{"formula": "orthorhombic AgC2N3 (silver dicyanamide)", "sg": "Pnma, orthorhombic", "case": "-2% uniaxial deformation along [001]", "xc": "r2SCAN", "longest distance from C to its first shell of neighbours [Å]": 1.288, "mean transverse strain [%]": 0.655}
{"formula": "Al4CO4", "sg": "Cmc21", "case": "+2.25% uniaxial strain along [001]", "xc": "HSE06", "longest distance from C to its first shell of neighbours [Å]": 1.962, "mean transverse strain [%]": -0.644}
{"formula": "monoclinic HgCN2 (mercury(II) cyanamide)", "sg": "P21/c, monoclinic", "case": "+3% (010) biaxial strain", "xc": "r²SCAN+rVV10", "longest distance from C to its first shell of neighbours [Å]": 1.287, "strain normal to the (010) plane [%]": -2.304}
{"formula": "orthorhombic AgCNS", "sg": "Pnnm, orthorhombic", "xc": "HSE06", "longest distance from C to its first shell of neighbours [Å]": 1.158}
{"formula": "monoclinic Ge5C3", "sg": "Cm, monoclinic", "case": "+2% (001) biaxial strain", "xc": "r2SCAN", "longest distance from C to its first shell of neighbours [Å]": 1.586}
{"formula": "CClN", "sg": "Pmmn", "xc": "HSE06+D3", "longest distance from C to its first shell of neighbours [Å]": 1.157}
{"formula": "orthorhombic Sn7C", "sg": "Pmm2, orthorhombic", "case": "+1.5% uniaxial deformation along [001]", "xc": "r2SCAN", "longest distance from C to its first shell of neighbours [Å]": 2.424, "mean transverse strain [%]": -0.477}
{"formula": "orthorhombic SiC (silicon carbide)", "sg": "Imm2, orthorhombic", "xc": "r2SCAN", "longest distance from C to its first shell of neighbours [Å]": 1.622}